Calculated properties

formula, space group, system, method, work function [eV]
Sc4O5, I4/m, "(001) surface, 4.3 Å film", PBEsol, 2.32
Pd4CuIn, C2/m, "(110) surface, 10.4 Å film", HSE06, 4.69
TiSnSe4, C2/m, "sheet, 2 layers", vdW-DF-C09, 5.99
dicobalt germanide (Co2Ge), P4/nmm, "(001) slab, 11.7 Å film", r2SCAN, 4.53